amorphous phase of In-Ga-Zn-O with 1:2:1 cation stoichiometry, O atom (bonded to 4 Zn; to 3 Zn without the defect; 2.32 Å from the defect) at an O vacancy holding two H (charge 0; as two H on metals; the missing O was bonded to 1 In, 2 Ga and 1 Zn; nearest metals Zn at 1.9 Å, Ga at 2.0 Å, In at 2.2 Å, Ga at 3.0 Å and Ga at 3.2 Å)
functional: HSE06 on r2SCAN geometries
remark: such values missed their lab check; a learned potential made the glass; includes a lasting rearrangement of the glass
quadrupole coupling C_Q of ¹⁷O: 2.13 MHz

amorphous phase of In-Ga-Zn-O with 5:1:3 cation stoichiometry, O atom (bonded to 2 In and 1 Ga; 3.46 Å from the defect) at an O vacancy holding one H (charge +1; as H on metal; the missing O was bonded to 2 In, 1 Ga and 1 Zn; nearest metals In at 2.0 Å, In at 2.2 Å, Zn at 2.5 Å, Ga at 2.8 Å and Zn at 3.6 Å)
functional: HSE06 on r2SCAN geometries
remark: such values missed their lab check; a learned potential made the glass; the structure isn't a minimum in HSE06
quadrupole coupling C_Q of ¹⁷O: 5.46 MHz

amorphous indium-gallium oxide (1:2 In:Ga), O atom (bonded to 1 In and 3 Ga; 3.86 Å from the defect) at an O vacancy holding two H (charge +2; as one H on metal and a hydroxyl; the missing O was bonded to 1 In and 2 Ga; nearest metals Ga at 1.8 Å, In at 2.1 Å, Ga at 2.2 Å, In at 3.3 Å and Ga at 3.6 Å)
functional: LAK on r2SCAN geometries
remark: such values missed their lab check; a learned potential made the glass; the structure isn't a minimum in HSE06
quadrupole coupling C_Q of ¹⁷O: 4.22 MHz

amorphous phase of InGaZnO4 (3 K/ps quench), O atom (bonded to 1 In and 2 Ga; 3.27 Å from the defect) at an O vacancy holding one H (charge -1; as H on metal; the missing O was bonded to 2 In and 1 Zn; nearest metals In at 1.8 Å, In at 1.8 Å, Zn at 2.0 Å, Ga at 3.0 Å and Ga at 3.4 Å)
functional: r2SCAN
remark: such values missed their lab check; a learned potential made the glass; metals trap two of the electrons, and in HSE06 such forms are almost never as stable as charge +1
quadrupole coupling C_Q of ¹⁷O: 5.25 MHz
field-gradient asymmetry η: 0.79

amorphous In-Ga-Zn oxide (In:Ga:Zn = 4:1:1), O atom (bonded to 2 In and 2 Ga; 3.69 Å from the defect) at an O vacancy (charge +2; the missing O was bonded to 3 In and 1 Zn; nearest metals Zn at 2.1 Å, In at 2.4 Å, In at 2.7 Å, In at 2.8 Å and Ga at 3.2 Å)
functional: LAK on r2SCAN geometries
remark: such values missed their lab check; a learned potential made the glass; includes a lasting rearrangement of the glass
quadrupole coupling C_Q of ¹⁷O: 3.24 MHz

amorphous gallium-zinc oxide (1:1 Ga:Zn), O atom (bonded to 2 Ga and 1 Zn at 1.86 to 1.96 Å) (the higher in coupling of 2 such), quenched structure 1, no defects
functional: HSE06 on r2SCAN geometries
remark: such values missed their lab check; a learned potential made the glass
quadrupole coupling C_Q of ¹⁷O: 6.65 MHz

amorphous phase of In-Ga-Zn-O with 3:2:1 cation stoichiometry, O atom (bonded to 2 In and 1 Ga at 1.91 to 2.11 Å), quenched structure 1, no defects
functional: r2SCAN with semicore states
remark: such values missed their lab check; a learned potential made the glass
quadrupole coupling C_Q of ¹⁷O: 6.02 MHz

amorphous indium-zinc oxide (1:1 In:Zn), O atom (bonded to 4 Zn; 3.16 Å from the defect) at interstitial H (charge -1; as H on metal; nearest metals In at 1.8 Å, Zn at 2.3 Å, Zn at 2.7 Å, Zn at 2.9 Å and Zn at 3.0 Å)
functional: LAK on r2SCAN geometries
remark: such values missed their lab check; a learned potential made the glass; usually not the lowest form at this charge; includes a lasting rearrangement of the glass
quadrupole coupling C_Q of ¹⁷O: -1.74 MHz